Calculated properties

r2SCAN+D4 run on niobium(IV) iodide (Cmc21) finished: net magnetization = 0.00 Bohr magnetons per atom
r2SCAN meta-GGA run on CaAg2GeS4 (Pmn21) finished: net magnetization = 0.00 Bohr magnetons per atom
HSEsol run on Li5TlSe3 (Cm) finished: net magnetization = 0.00 Bohr magnetons per atom
GGA-PBE run on Ba3Lu2O5Te (P4/mmm) finished: net magnetization = 0.00 Bohr magnetons per atom
r2SCAN+rVV10 run on Ba2PtTe (Fm-3m) finished: net magnetization = 0.00 Bohr magnetons per atom
r2SCAN+rVV10 run on Cs4Ti2S7 (C2) finished: net magnetization = 0.00 Bohr magnetons per atom
HSE06 hybrid DFT run on KCu4Br5 (I-4) finished: net magnetization = 0.00 Bohr magnetons per atom
r2SCAN meta-GGA run on rhodium(III) oxide hydroxide (Pmn21) finished: net magnetization = 0.00 Bohr magnetons per atom
r2SCAN meta-GGA run on BaCaAlRuO6 (P1) finished: net magnetization = 0.00 Bohr magnetons per atom
r2SCAN meta-GGA run on Cs2AgSbF11 (P1) (remark: the magnetic order is undecided) finished: net magnetization = 0.07 Bohr magnetons per atom
r2SCAN meta-GGA run on Cd2SnBi3 (C2/m) finished: net magnetization = 0.00 Bohr magnetons per atom
r2SCAN meta-GGA run on NaBeAs (P63/mmc) finished: net magnetization = 0.00 Bohr magnetons per atom
GGA-PBE run on Sc4Pt7Ga6 (Im-3m) finished: net magnetization = 0.00 Bohr magnetons per atom
r2SCAN meta-GGA run on MgInAlTe4 (I-4) finished: net magnetization = 0.00 Bohr magnetons per atom
GGA-PBE run on Cs5Te2Cl (Cmcm) finished: net magnetization = 0.00 Bohr magnetons per atom
r2SCAN+U run on Sr2La4Ni3O11 (Immm) finished: net magnetization = 0.00 Bohr magnetons per atom